First-principles data

r2SCAN run on tetragonal Hf2O3 (P-4m2, #115) finished: density = 12.25 g/cm³, energy above competing phases = 108 meV/atom, cohesive energy = 7.57 eV/atom, states at Fermi level = 0.12 per eV per atom
r2SCAN run on Sc2VN3 (C2/m) finished: density = 4.84 g/cm³, energy above competing phases = 54 meV/atom, cohesive energy = 6.37 eV/atom, states at Fermi level = 0.18 per eV per atom
r²SCAN+rVV10 run on orthorhombic Ga2TeF4 (Pmma, #51) finished: density = 4.86 g/cm³, energy above competing phases = 128 meV/atom, cohesive energy = 3.94 eV/atom, states at Fermi level = 0.02 per eV per atom
r²SCAN+rVV10 run on monoclinic Bi2SnS5 (C2/m, #12) finished: density = 5.98 g/cm³, energy above competing phases = 17 meV/atom, cohesive energy = 3.46 eV/atom
r²SCAN+U run on monoclinic AgCo(SeO3)2 (P2_1/c, #14) finished: density = 5.57 g/cm³, energy above competing phases = 25 meV/atom
r2SCAN run on YIn4N5 (P21) finished: density = 6.39 g/cm³, energy above competing phases = 53 meV/atom, cohesive energy = 4.18 eV/atom
r2SCAN run on orthorhombic BaZn2S3 (Cmc2_1, #36) finished: density = 4.10 g/cm³, energy above competing phases = 63 meV/atom, cohesive energy = 3.72 eV/atom
r²SCAN+rVV10 run on triclinic PtTiF7 (P-1, #2) finished: density = 5.01 g/cm³, energy above competing phases = 36 meV/atom, cohesive energy = 4.52 eV/atom